Computed values

Within r²SCAN, a substitutional Pt dopant in fcc copper (remark: the same calculation in PBEsol missed its lab check) is found to have an isotropic elastic dipole (positive for lattice expansion) of 4.9 eV. the wet-etch reaction in which aqueous F⁻ breaks the Si-H bond of a SiH(GeH3)F-H cluster modeling SiGe (3 additional explicit H₂O, etchant at 1 mol L⁻¹, associative reaction path) was studied in DLPNO-CCSD(T)/CBS//B3LYP-D4 plus ωB97M-V/SMD solvation (remark: this method missed its lab check), where its Gibbs free energy of activation ΔG‡ at 25 °C for the greatest climb from the reactants or any previously reached minimum equals 103.2 kJ/mol and its log10 of the pseudo-first-order Eyring rate constant per bond in s⁻¹ at 25 °C and 1 mol/L etchant equals -5.3. C at the Σ9 (221)[1-10] symmetric tilt grain boundary in bcc Mo (one solute atom per 0.89 nm²) was studied in GGA-PBEsol (remark: the same calculation in r2SCAN missed its lab check), where its segregation energy at the most stable site, relative to an interstitial site in bulk Mo (negative = favorable segregation) equals -2.19 eV. Within HSE, hexagonal Nb1 S2 Sn1 [P63/mmc] (r2SCAN lattice parameters and atomic positions) is found to have a (ρ₀λ)_a, constant mean free path of 18.9 ×10⁻¹⁶ Ω m², a ρ₀λ product along c (constant mean free path approximation) of 80.8 ×10⁻¹⁶ Ω m² and a ρλ product (constant mean free path, from the direction-averaged conductivity) of 25.4 ×10⁻¹⁶ Ω m².